HSE06 run on W3V2Ti2 (space group R-3m) finished: formation energy = 0.00 eV per atom
PBEsol run on CdLaZnIn2 (space group I-4m2) finished: formation energy = -0.34 eV per atom
optB88-vdW run on MgSiSb2 (space group Cm) (remark: doubtful: it includes the strain energy of another functional's geometry) finished: formation energy = -0.02 eV per atom
MS-B86bl run on TiSi5C6 (space group P3m1) finished: formation energy = -0.21 eV per atom
r2SCAN run on ordered In0.25Ga0.5Al0.25P (space group I-4) finished: formation energy = -0.53 eV per atom
LDA run on TiLiNO (space group P-6m2) finished: formation energy = -2.19 eV per atom
SevenNet-l3i5+D3(BJ) (machine-learned potential) run on CdCaRb2F6 (space group Fm-3m) finished: formation energy = -3.06 eV per atom
LDA run on PtBaSe (space group P63/mmc) (remark: doubtful: it includes the strain energy of another functional's geometry) finished: formation energy = -1.15 eV per atom